We ran r2SCAN+rVV10 on CsTbCdSe$_3$ (Cmcm) (300 K) and found that its phonon frequency below which 50% of the heat is carried is 37 cm^-1 and its phonon frequency below which 90% of the heat is carried is 118 cm^-1.
We ran r²SCAN on NiCu$_3$ (Pm$\bar{3}$m) (300 K) and found that its phonon frequency below which 50% of the heat is carried is 144 cm^-1 and its phonon frequency below which 90% of the heat is carried is 206 cm^-1.
We ran r2SCAN+U on YFeTeO$_6$ (P$\bar{3}$1c) (300 K) and found that its phonon frequency below which 50% of the heat is carried is 72 cm^-1 and its phonon frequency below which 90% of the heat is carried is 166 cm^-1.
We ran r2SCAN+rVV10 on zinc-blende GaSb (F-43m) (at 600 K) and found that its phonon frequency below which 50% of the heat is carried is 39 cm^-1 and its phonon frequency below which 90% of the heat is carried is 84 cm^-1.
We ran r2SCAN+U on Sr$_2$FeO$_3$ (Immm) (600 K) and found that its phonon frequency below which 50% of the heat is carried is 79 cm^-1 and its phonon frequency below which 90% of the heat is carried is 237 cm^-1.
We ran r2SCAN+rVV10 on Ge$_2$O$_3$ (R$\bar{3}$) (300 K) and found that its phonon frequency below which 50% of the heat is carried is 53 cm^-1 and its phonon frequency below which 90% of the heat is carried is 123 cm^-1.
We ran r2SCAN+rVV10 on YBiSe$_3$ (R3m) (300 K) and found that its phonon frequency below which 50% of the heat is carried is 33 cm^-1 and its phonon frequency below which 90% of the heat is carried is 88 cm^-1.
When Y$_2$VO$_4$(PO$_4$) (I$\bar{4}$m2) (600 K) is calculated with r²SCAN, the phonon frequency below which 50% of the heat is carried is 80 cm^-1 and the phonon frequency below which 90% of the heat is carried is 194 cm^-1.
When Sr2Cu3O4Cl2 (I4/mmm) (at 300 K) is calculated with r²SCAN, the phonon frequency below which 50% of the heat is carried is 63 cm^-1 and the phonon frequency below which 90% of the heat is carried is 283 cm^-1.
When spinel Y$_2$MgS$_4$ (600 K) is calculated with r²SCAN, the phonon frequency below which 50% of the heat is carried is 45 cm^-1 and the phonon frequency below which 90% of the heat is carried is 113 cm^-1.
We ran r2SCAN+rVV10 on MgBeTe$_2$ (Pmn2$_1$) (600 K) and found that its phonon frequency below which 50% of the heat is carried is 45 cm^-1 and its phonon frequency below which 90% of the heat is carried is 100 cm^-1.
When Ni$_2$MnPtO$_8$ (P2/m) (600 K) is calculated with r2SCAN+U, the phonon frequency below which 50% of the heat is carried is 94 cm^-1 and the phonon frequency below which 90% of the heat is carried is 251 cm^-1.
We ran r²SCAN on Ba$_2$Cu$_3$O$_5$ (Cmmm) (300 K) and found that its phonon frequency below which 50% of the heat is carried is 58 cm^-1 and its phonon frequency below which 90% of the heat is carried is 221 cm^-1.
We ran r²SCAN on SrY$_2$O$_4$ (strontium yttrium oxide) (Cmcm) (600 K) and found that its phonon frequency below which 50% of the heat is carried is 80 cm^-1 and its phonon frequency below which 90% of the heat is carried is 211 cm^-1.
We ran r²SCAN on Gd$_3$BiO$_3$ (C2/m) (300 K) and found that its phonon frequency below which 50% of the heat is carried is 43 cm^-1 and its phonon frequency below which 90% of the heat is carried is 128 cm^-1.
When LiU3O8 (Amm2) (at 600 K) is calculated with r2SCAN+U, the phonon frequency below which 50% of the heat is carried is 65 cm^-1 and the phonon frequency below which 90% of the heat is carried is 202 cm^-1.